1. annealed Ge (top layer: 30 nm, Ga 3.1×10²⁰/cm³, substrate: P 1×10¹⁷/cm³, anneal: 630 °C, 20 s): VASP (r²SCAN) with the Fermi model electrically active surface concentration 30.8 10¹⁹ cm⁻³
2. annealed Ge (top layer: 30 nm, P 3×10²⁰/cm³, substrate: Al 1×10¹⁷/cm³, anneal: 800 °C, 15 s): VASP (LDA) electrically active surface concentration 7.38 10¹⁹ cm⁻³
3. 32 nm of Si with 4×10²⁰ cm⁻³ P on 4×10¹⁸ cm⁻³ In, after 0.001 s at 1188 °C: r²SCAN solubility by mass action in a pair-diffusion simulation electrically active surface concentration 26.8 10¹⁹ cm⁻³
4. 35 nm P-doped Si (4×10²⁰ cm⁻³) on B-doped Si (4×10¹⁸ cm⁻³) after annealing at 1175 °C for 0.001 s: r²SCAN solubility by mass action in a pair-diffusion simulation electrically active surface concentration 26.0 10¹⁹ cm⁻³